Simulation summary

HSE06 on r2SCAN geometries run on amorphous In-Zn oxide (In:Zn = 1:5), O atom (bonded to 4 Zn; 2.93 Å from the defect) at an O vacancy (charge 0; the missing O was bonded to 3 In and 2 Zn; nearest metals In at 1.5 Å, Zn at 2.2 Å, Zn at 2.3 Å, In at 2.6 Å and In at 2.6 Å) (remark: such values missed their lab check; a learned potential made the glass) finished: nuclear quadrupole coupling constant C_Q of ¹⁷O = 3.67 MHz
HSE06 on r2SCAN geometries run on a-Ga-Zn-O (cation ratio Ga:Zn = 1:2), O atom (bonded to 1 Ga and 2 Zn at 1.81 to 1.97 Å), undefected host, quenched structure no. 1 (remark: such values missed their lab check; a learned potential made the glass; the sign means little, as η is near 1) finished: nuclear quadrupole coupling constant C_Q of ¹⁷O = 4.49 MHz
HSE06 on r2SCAN geometries run on amorphous In-Ga oxide (In:Ga = 3:1), O atom (bonded to 3 In; to 3 In and 1 Ga without the defect; 2.56 Å from the defect) at an O vacancy holding one H (charge +1; as H on metal; the missing O was bonded to 4 In; nearest metals In at 2.0 Å, In at 2.4 Å, In at 2.5 Å, In at 2.6 Å and In at 3.2 Å) (remark: such values missed their lab check; a learned potential made the glass) finished: nuclear quadrupole coupling constant C_Q of ¹⁷O = 3.42 MHz
LAK on r2SCAN geometries run on low-density a-InGaZnO₄ model with ρ = 4.75 g·cm⁻³, O atom (neighbours In at 2.09 Å (which has 5 O), In at 2.14 Å (5 O), In at 2.22 Å (5 O), In at 2.32 Å (5 O); 2.66 Å from the defect) at an O vacancy (charge +2; the missing O was bonded to 3 In; nearest metals In at 2.3 Å, In at 2.5 Å, In at 2.7 Å, Ga at 3.2 Å and Ga at 3.6 Å) (remark: such values missed their lab check; a learned potential made the glass) finished: nuclear quadrupole coupling constant C_Q of ¹⁷O = -2.98 MHz, quadrupolar asymmetry parameter η_Q = 0.55
DFT-r2SCAN run on amorphous mixed oxide of indium, gallium and zinc in the atomic proportions 2:1:1, O atom (bonded to 1 In, 1 Ga and 1 Zn; 2.04 Å from the defect) at interstitial H (charge -1; as a hydroxyl; nearest metals In at 2.5 Å, In at 2.7 Å, Zn at 2.7 Å, In at 2.8 Å and Ga at 3.0 Å) (remark: such values missed their lab check; a learned potential made the glass; metals trap two of the electrons, and in HSE06 such forms are almost never as stable as charge +1; includes a lasting rearrangement of the glass) finished: nuclear quadrupole coupling constant C_Q of ¹⁷O = 4.09 MHz, quadrupolar asymmetry parameter η_Q = 0.50
DFT-r2SCAN run on a-In-Zn-O (cation ratio In:Zn = 1:1), O atom (bonded to 1 In and 2 Zn; to 1 In and 3 Zn without the defect; 2.35 Å from the defect) at interstitial H (charge -1; as a hydroxyl; nearest metals In at 2.6 Å, In at 2.7 Å, In at 2.7 Å, Zn at 2.9 Å and Zn at 3.1 Å) (remark: such values missed their lab check; a learned potential made the glass; metals trap two of the electrons, and in HSE06 such forms are almost never as stable as charge +1; includes a lasting rearrangement of the glass) finished: nuclear quadrupole coupling constant C_Q of ¹⁷O = -4.27 MHz, quadrupolar asymmetry parameter η_Q = 0.81
LAK on r2SCAN geometries run on a-In-Ga-O (cation ratio In:Ga = 1:2), O atom (bonded to 1 In and 2 Ga; 3.96 Å from the defect) at an O vacancy holding one H (charge -1; as H on metal; the missing O was bonded to 4 In; nearest metals In at 2.0 Å, In at 2.1 Å, In at 2.2 Å, In at 2.8 Å and Ga at 3.3 Å) (remark: such values missed their lab check; a learned potential made the glass; metals trap two of the electrons, and in HSE06 such forms are almost never as stable as charge +1) finished: nuclear quadrupole coupling constant C_Q of ¹⁷O = 5.42 MHz
DFT-r2SCAN run on amorphous mixed oxide of indium, gallium and zinc in the atomic proportions 4:1:1, O atom (bonded to 3 In; 3.06 Å from the defect) at an O vacancy holding one H (charge +1; as H on metal; the missing O was bonded to 3 In and 1 Ga; nearest metals In at 2.2 Å, In at 2.2 Å, In at 2.3 Å, Ga at 2.4 Å and In at 3.1 Å) (remark: such values missed their lab check; a learned potential made the glass) finished: nuclear quadrupole coupling constant C_Q of ¹⁷O = 5.72 MHz, quadrupolar asymmetry parameter η_Q = 0.47
DFT-r2SCAN run on a-Ga-Zn-O (cation ratio Ga:Zn = 1:5), O atom (bonded to 1 Ga and 2 Zn at 1.79 to 1.91 Å), undefected host, quenched structure no. 1 (remark: such values missed their lab check; a learned potential made the glass) finished: nuclear quadrupole coupling constant C_Q of ¹⁷O = 3.55 MHz, quadrupolar asymmetry parameter η_Q = 0.65
DFT-r2SCAN run on amorphous mixed oxide of indium, gallium and zinc in the atomic proportions 4:2:3, O atom (bonded to 2 In and 2 Zn; 3.38 Å from the defect) at interstitial H (charge -1; as H on metal; nearest metals Zn at 1.6 Å, In at 2.1 Å, In at 2.9 Å, In at 3.0 Å and In at 3.1 Å) (remark: such values missed their lab check; a learned potential made the glass; usually not the lowest form at this charge) finished: nuclear quadrupole coupling constant C_Q of ¹⁷O = -1.66 MHz, quadrupolar asymmetry parameter η_Q = 0.88
LAK on r2SCAN geometries run on amorphous mixed oxide of indium, gallium and zinc in the atomic proportions 3:1:2, O atom (bonded to 2 In, 1 Ga and 1 Zn; 2.79 Å from the defect) at interstitial H (charge -1; as H on metal; nearest metals In at 1.8 Å, In at 2.1 Å, Zn at 2.6 Å, Ga at 3.1 Å and In at 3.2 Å) (remark: such values missed their lab check; a learned potential made the glass; usually not the lowest form at this charge) finished: nuclear quadrupole coupling constant C_Q of ¹⁷O = -2.02 MHz
DFT-r2SCAN run on amorphous mixed oxide of indium, gallium and zinc in the atomic proportions 3:1:1, O atom (bonded to 3 In and 1 Zn; 2.89 Å from the defect) at interstitial H (charge -1; as H on metal; nearest metals Zn at 1.7 Å, In at 1.9 Å, Zn at 2.5 Å, Ga at 3.0 Å and In at 3.1 Å) (remark: such values missed their lab check; a learned potential made the glass; usually not the lowest form at this charge) finished: nuclear quadrupole coupling constant C_Q of ¹⁷O = 3.72 MHz, quadrupolar asymmetry parameter η_Q = 0.45